Calculations on polar orthorhombic (Pca21) HfO2 ((111) film at 0% biaxial strain, uniform polarization reversal with oxygen crossing the cation planes, through Pbcm) with LDA (remark: not checked against measurements) yield a barrier height for polarization switching of 171.7 meV per formula unit and a switched charge density along c divided by two (Ps) of 67.4 μC/cm2.